Hf3Zr3TaN8 (R-3m), neutral antisite Ta on the Zr sublattice, 30-atom cell / HSE / electronic DOS in a window of about ±0.4 eV centered on the Fermi energy 0.251 states/eV per atom
Fe5Co2(0001) (R-3m), 11.3 Å film / GGA-PBEsol / average nearest-neighbor distance 2.351 Å / slab thickness between the outermost nuclei 10.25 Å / separation of the closest pair of atoms 2.304 Å
NiZn2Al6(10-10) (P-62m), 6.0 Å film / GGA-PBEsol / workfunction 4.52 eV
Cu2HfS3 (P21/m) / GGA-PBEsol / formation energy -0.92 eV atom⁻¹
In5N2PAs2 (Imm2) / vdW-DF2 / electronic DOS in a window of about ±0.4 eV centered on the Fermi energy 0.053 states/eV per atom
IrPt3Ni3 (R-3) / HISS / computed band-gap energy 0.00 eV
Sr3In3Sn2GeH3 (R3) / r²SCAN / reciprocal of the direction-averaged inverse hole effective mass 0.108 m₀ / Hill shear modulus 29.26 GPa / polycrystalline Young's modulus (Hill) 71.02 GPa / mixing energy relative to SrInGeH and SrInSnH in the P3m1 structure 1.846 meV atom⁻¹ / Poisson's ratio (Voigt–Reuss–Hill average) 0.214 / longitudinal acoustic velocity (polycrystalline average) 3.879 km/s
CsVSSe2 (P-1) / GGA-PBEsol / incompressibility 18 GPa